First-principles data

With RPBE, we obtain for L1₀-ordered AuAg a theoretical band gap of 0.00 eV. Calculations on HgCdSTe (P3m1, no. 156) with PET-OMAD-S (machine-learned potential) yield a volume of 29.5 Å³ per atom. Calculations on the (110) facet of tetrataenite (FeNi) (film thickness 3.6 Å) with DFT (PBEsol) (remark: doubtful: it includes the strain energy of another functional's geometry) yield a surface energy of 2.69 J/m². Calculations on GaAs (110) (film thickness 18.3 Å) with PBE+D3(BJ) (remark: doubtful: it includes the strain energy of another functional's geometry) yield a surface energy of 0.81 J/m². Experiment gives the (110) surface of GaAs (F-43m) a surface energy of 0.76 J/m² ((110) face, fracture surface energy). Calculations on SnHfO4 (100) (Cmmm, no. 65) (film thickness 10.3 Å) with SevenNet-0+D3(BJ) (machine-learned potential) yield a surface energy of 1.24 J/m². Calculations on Li2AlGaO4 (Pc) with SevenNet-l3i5 (machine-learned potential) yield a shear modulus (Hill average) of 49.64 GPa, a Young's modulus (Hill average) of 125.3 GPa, a highest zone-centre vibration of the computed cell of 758.8 cm⁻¹, an energy of mixing from LiGaO2 and LiAlO2 in the Pna21 structure of 3.616 meV/atom, a Poisson's ratio (Hill average) of 0.262 and a longitudinal speed of sound in a polycrystal of 6.779 km/s. With r²SCAN+D3(BJ), we obtain for a neutral vacancy on the Te sublattice (site 4 of 4) in a sheet of Bi2Sb2SeSTe4 (20-atom simulation cell, with respect to the elemental phases) (remark: doubtful: it includes the strain energy of another functional's geometry) a defect formation energy of 1.49 eV. With DFT (PBEsol), we obtain for SnSi3GeC3 (Cm) an energy of formation of 0.36 eV per atom. With DFT-LDA, we obtain for TiHfSi2 (010) (Pmc2_1, no. 26) (film thickness 10.3 Å) a density of states within about 0.2 eV of the Fermi level of 0.717 states/eV per atom. Calculations on Mg4K4Sb3As (I4mm, no. 107) with DFT (PBEsol) yield a shear modulus (Hill average) of 16.04 GPa, a Young's modulus (Hill average) of 39.57 GPa, a highest zone-centre vibration of the computed cell of 283.6 cm⁻¹, an energy of mixing from KMgAs and KMgSb in the P4/nmm structure of 7.054 meV/atom, a Poisson's ratio (Hill average) of 0.233 and a longitudinal speed of sound in a polycrystal of 3.807 km/s. With DFT (PBEsol), we obtain for a neutral native Na interstitial in Cd3Na2S4 (P-43m, no. 215) (calculated in a cell of 36 atoms) a largest shift of a host atom of 0.166 Å. With vdW-DF2, we obtain for SnMgN2 (11-20) (P3m1, no. 156) (film thickness 3.5 Å) an electron affinity of 4.40 eV. With r2SCAN meta-GGA, we obtain for As substituting for S in CdMgSSe (Pmm2) (1 in 8) a net spin moment of the cell of 1 μB and a largest spin moment on one atom of 0.347 μB. Calculations on a sheet of SnGe3Se4 with revTPSS (remark: doubtful) yield an ionization potential of 4.51 eV. With DFT (PBE), we obtain for Ir replacing Pt in orthorhombic PtSi (Pnma, no. 62) (1 in every 16 substituted) a substitution energy of -0.33 eV. Calculations on Ga2NP (P3m1, no. 156) with DFT (PBEsol) yield a lattice constant a of 3.503 Å, a lattice constant c of 5.839 Å, a density of 4.935 g/cm³, a mean distance to the nearest neighbour of 2.064 Å and a shortest distance between two atoms of 1.955 Å.